DFT results

- a shorted capacitor of wurtzite Al0.67Sc0.33N (0001) between Mo(110) electrodes, 8 cation planes thick, ordered alloy with zigzag chains of the rarer cation, bcc Mo strained to fit the film, single domain, with In in place of all the outermost cations at its top interface, polarized toward the top interface, planes counted from the interface that the polarization points away from: r2SCAN+rVV10 (remark: not checked against measurements; an interface reacted) out-of-plane component of the cation–anion relative polar displacement for cation layer 1 0.53 Å, out-of-plane component of the cation–anion relative polar displacement for cation layer 2 0.50 Å, out-of-plane component of the cation–anion relative polar displacement for cation layer 3 0.51 Å, out-of-plane component of the cation–anion relative polar displacement for cation layer 4 0.51 Å, out-of-plane component of the cation–anion relative polar displacement for cation layer 5 0.51 Å, out-of-plane component of the cation–anion relative polar displacement for cation layer 6 0.50 Å
- wurtzite Al0.67Sc0.33N(0001) thin-film capacitor with its top and bottom Pt(111) electrodes shorted together, 8 cation planes thick, ordered alloy with zigzag chains of the rarer cation, fcc Pt strained to fit the film, abrupt single-domain model, with 1 N removed and 1 O added for each outermost cation at its top interface, polarized toward the top interface, planes counted from the interface that the polarization points away from: r2SCAN+rVV10 (remark: not checked against measurements) out-of-plane component of the cation–anion relative polar displacement for cation layer 1 0.37 Å, out-of-plane component of the cation–anion relative polar displacement for cation layer 2 0.44 Å, out-of-plane component of the cation–anion relative polar displacement for cation layer 3 0.44 Å, out-of-plane component of the cation–anion relative polar displacement for cation layer 4 0.44 Å, out-of-plane component of the cation–anion relative polar displacement for cation layer 5 0.44 Å, out-of-plane component of the cation–anion relative polar displacement for cation layer 6 0.43 Å